Simulation summary

## zinc-blende ZnS, (001)-plane biaxial strain: -3.6%
LDA results
strain energy per atom: 16.64 meV atom⁻¹
average in-plane normal stress (+ tensile, − compressive): -4.097 GPa

## orthorhombic CdTe₅ (space group Pmna), uniaxial [010] strain of -0.5%
PBE+D3(BJ) results
remark: doubtful
strain energy per atom: 0.181 meV atom⁻¹

## rhombohedral Cd₂PI (space group R3m), (0001)-plane biaxial strain: -1.5%
PBE+D3(BJ) results
strain energy per atom: 4.577 meV atom⁻¹
average in-plane normal stress (+ tensile, − compressive): -1.640 GPa

## orthorhombic RhGe (space group Pnma), uniaxial [100] strain of +2.4%
PET-OMAD-S (machine-learned potential) results
strain energy per atom: 4.084 meV atom⁻¹
uniaxial stress (tension positive): 3.729 GPa

## monoclinic ordered CuIn₀.₅Al₀.₅O₂ (space group P2/m), uniaxial strain ∥ [010]: +1.5%, transverse dimensions constant
PBEsol results
strain energy per atom: 1.462 meV atom⁻¹
uniaxial stress (tension positive): 3.030 GPa

## Sc2InAlN4 (space group P4/mmm), -1.5% uniaxial strain along [001]
PBEsol results
strain energy per atom: 2.351 meV atom⁻¹
uniaxial stress (tension positive): -4.535 GPa

## orthorhombic WSnS₄ (space group Imma), (001)-plane biaxial strain: +1.5%
PET-OMAD-S (machine-learned potential) results
strain energy per atom: 2.360 meV atom⁻¹
average in-plane normal stress (+ tensile, − compressive): 1.192 GPa

## tetragonal ordered Sr₀.₅Ca₀.₅Zr₀.₅Ti₀.₅O₃ (space group P4/n), uniaxial [110] strain of +1.2%
PET-OMat-S (machine-learned potential) results
strain energy per atom: 1.311 meV atom⁻¹
uniaxial stress (tension positive): 2.718 GPa

## InGaS3 (space group R-3), -1.5% uniaxial strain along [0001]
PBE results
strain energy per atom: 1.489 meV atom⁻¹
uniaxial stress (tension positive): -1.524 GPa

## trigonal Ga₂InN₃ (space group P3m1), (0001)-plane biaxial strain: +1%
GFN1-xTB (tight binding) results
strain energy per atom: 1.535 meV atom⁻¹
average in-plane normal stress (+ tensile, − compressive): 1.705 GPa

## VW (space group Cmmm), +2% biaxial strain in the (001) plane
MACE-MPA-0 (machine-learned potential) results
strain energy per atom: 15.93 meV atom⁻¹
average in-plane normal stress (+ tensile, − compressive): 8.319 GPa

## Al (space group Fm-3m), -3.6% biaxial strain in the (110) plane, other dimensions held
MEAM (force field) results
strain energy per atom: 26.72 meV atom⁻¹
average in-plane normal stress (+ tensile, − compressive): -7.872 GPa